Simulation summary

Sr4Se3Te (I4/mmm) (fixed Ba4Se3Te cell) was studied in PBEsol, where its calculated direct band gap equals 2.175 eV.
Cd2ZnSeTe2 (I-4m2) was studied in HSE06, where its calculated direct band gap equals 1.478 eV and its hole eff. mass (directional harmonic avg.) equals 0.244 mₑ.